First-principles data

Formula  System  Theory  Remark  E_seg at the most stable site vs. the same site type in bulk RuAl (negative if bound) [eV]
substitutional P on the Al site at the Σ7(321)[-111] symmetric tilt grain boundary in CsCl-type RuAl  boundary loaded with 1.0 solute atoms per nm²  r2SCAN  not checked against measurements  -0.58